Calculated properties

interstitial Bi in amorphous SiO$_2$, net charge +1, mean of per-cell minimum-energy sites by r2SCAN (remark: this method missed its lab check; a learned potential made the glass) -> distance from Bi to its nearest atom 2.49 Å
hydroxylated bixbyite Y$_2$O$_3$(111) substrate with 3.1 × 10¹⁴ bridging OH groups/cm², surface Y atom (bonded to 5 O, and to C of the adsorbate; 1.3 Å below the adsorbate-free surface's top heavy atom) beside the adsorbed product of the step OH* + aniline → NHPh* + H2O, adsorbed at an areal density of 0.52/nm² by r2SCAN ΔSCF on r2SCAN+rVV10 geometries (remark: its lab check passed, but had no case like this; its calibration, in a metal, may not carry over; the product may have lower forms; less sure for a transition metal in a compound) -> core-level Y 3d5/2 binding energy (from the vacuum level of the adsorbate-free surface, calibrated to one measured line) 160.09 eV
polar o-phase (Pca21) ZrO$_2$ (101) film with 8 layers of metal ions and vacuum on both sides, polar axis along c, N-for-O substitution on the positive face and H⁺ adsorption on the negative face, 1 of each per 37 Å² cell by r2SCAN+rVV10 (remark: not checked against measurements) -> change from the bulk in the spacing between cation layers 1 and 2 (counted from the polarization's positive face) -27.2 %, change from the bulk in the spacing between cation layers 2 and 3 (counted from the polarization's positive face) 9.2 %, change from the bulk in the spacing between cation layers 3 and 4 (counted from the polarization's positive face) -2.4 %, change from the bulk in the spacing between cation layers 4 and 5 (counted from the polarization's positive face) 1.6 %, change from the bulk in the spacing between cation layers 5 and 6 (counted from the polarization's positive face) -1.6 %, change from the bulk in the spacing between cation layers 6 and 7 (counted from the polarization's positive face) 5.3 %
wz-CoO(0001) with 5.7 bridging OH nm⁻², as a model of the native oxide on cobalt, inhibitor layer of butylphosphonic acid (bound by BuPO3H2 → PC4H10O3* + H*), slab cell with a surface area of 1.40 nm² by optB88-vdW//r2SCAN+rVV10 (remark: r2SCAN+rVV10 missed its lab check on layers' densities and losses; some protons have moved; this method nearly closes the oxide's gap) -> saturation coverage (until sites run out or further molecules gain over 1.3 eV less than the first) 2.8 molecules per nm²